Computed values

| Formula | Case | Theory | Remark | Result |
|---|---|---|---|---|
| amorphous InGaZnO4 generated with a cooling rate of 3 K/ps | O atom (bonded to 2 In and 2 Ga at 1.91 to 2.22 Å), quenched sample no. 3, free of defects | r2SCAN meta-GGA | such values missed their lab check; a learned potential made the glass; the sign means little, as η is near 1 | electric quadrupole coupling constant C_Q of the O-17 nucleus -3.01 MHz; ηQ 0.93 |
| H2S adsorbed on α-quartz SiO2(0001) with 9.7 F per nm² | coverage 0.70 per nm², intact | rev-vdW-DF2//r2SCAN+rVV10 | not checked against measurements | adsorption energy E_ads (negative = exothermic) -0.17 eV |